free-standing (101) slab of tetragonal (P42/nmc) ZrO2 with 6 cation layers, Miller indices based on a 3.6 × 3.6 × 5.2 Å unit cell, unpassivated, 2 Lu_Zr + 1 V_O per 45 Å² cell, Lu in the first subsurface cation layer by r2SCAN+rVV10 (remark: not checked against measurements) => solution energy (taking up bixbyite Lu2O3 and giving off monoclinic ZrO2) -0.415 eV per Lu, change on doping in the vacuum-level step (face near the dopants minus far face) -0.96 eV